Computed values

CaSnGe3O9 (C2)
functional: HSE06
average distance between Ge and its 4 nearest neighbours: 1.752 Å
average distance between Sn and its 4 nearest neighbours: 2.040 Å